Computed values

compound & space group & system & theory & remark & result \\
\hline
SrSnBr2I2 & R3m, #160 & - & DFT (LDA) & - & hole mass (harmonic mean over directions) 1.868 m_e \\
CdZn2Sc2O6 & R3m, #160 & - & DFT-PBE & - & hole mass (harmonic mean over directions) 1.119 m_e \\
CaCH2S3Cl & C2/m, #12 & - & DFT-PBEsol & - & hole mass (harmonic mean over directions) 1.075 m_e \\
PbSrZrSnO6 & F-43m, #216 & - & DFT-PBEsol & doubtful & hole mass (harmonic mean over directions) 1.418 m_e \\
YTaO4 & P-4m2, #115 & - & DFT (LDA) & - & hole mass (harmonic mean over directions) 1.326 m_e \\
Cs2PtI6 & Fm-3m & +2.4% biaxial strain in the (111) plane & DFT-PBEsol & doubtful & hole mass (harmonic mean over directions) 0.849 m_e \\
Mg2Hg4S5Se & P3m1, #156 & - & DFT-PBE & - & hole mass (harmonic mean over directions) 0.195 m_e \\
CdMnTe2 & Cm & +2.25% shear strain between [100] and [010] & vdW-DF2 & doubtful & hole mass (harmonic mean over directions) 0.316 m_e \\
BaTi2SnO6 & P4/mmm, #123 & - & DFT (LDA) & doubtful & hole mass (harmonic mean over directions) 0.826 m_e \\
Lu2Si2O7 & Fd-3m & -0.5% uniaxial strain along [110] & DFT-PBEsol & doubtful & hole mass (harmonic mean over directions) 1.318 m_e \\
CdZn2STe2 & Cm & - & DFT-r2SCAN & doubtful & hole mass (harmonic mean over directions) 0.268 m_e \\
CaPbTi2O6 & Pmm2 & on the lattice of SrPbTi2O6 & DFT-PBE & doubtful & hole mass (harmonic mean over directions) 1.435 m_e \\
Sc4InB2N7 & Cm, #8 & - & DFT-PBE & - & hole mass (harmonic mean over directions) 0.615 m_e \\
In2GaAlO6 & R3, #146 & -1% [0001] uniaxial strain & revPBE & - & hole mass (harmonic mean over directions) 1.769 m_e \\
MgCdIn4O8 & F-43m & - & DFT-PBEsol & doubtful & hole mass (harmonic mean over directions) 8.607 m_e \\
NaCl-type BaSe & - & +3.6% [111] uniaxial strain & RPBE & - & hole mass (harmonic mean over directions) 0.506 m_e \\
SnS2 & - & free-standing 2D crystal & DFT (LDA) & - & hole mass (harmonic mean over directions) 0.441 m_e \\
YScAlN3 & Imm2, #44 & - & WC & - & hole mass (harmonic mean over directions) 0.381 m_e \\
MgCdS2 & R-3m, #166 & -0.8% [11-20] uniaxial strain & GLLB-SC & - & hole mass (harmonic mean over directions) 0.830 m_e \\
Al5InTe3Se3 & - & free-standing 2D crystal, in-plane ε_xx = ε_yy = +1% & DFT-r2SCAN & - & hole mass (harmonic mean over directions) 2.208 m_e; energy relative to the unstrained cell 1.750 meV/atom; mean in-plane stress, positive in tension 0.824 N/m \\
InGa2P3 & Cm, #8 & - & DFT (LDA) & - & hole mass (harmonic mean over directions) 0.220 m_e \\
KLiNb2O6 & R3, #146 & - & DFT-PBEsol & - & hole mass (harmonic mean over directions) 1.669 m_e \\
Al2S3 & Cc, #9 & - & DFT-PBEsol & - & hole mass (harmonic mean over directions) 1.399 m_e \\
WMo3S8 & Imm2, #44 & ε_biax = -2% in the (010) plane & PBE+D3(BJ) & - & hole mass (harmonic mean over directions) 0.793 m_e; energy relative to the unstrained cell 13.42 meV/atom; mean in-plane stress, positive in tension -6.207 GPa \\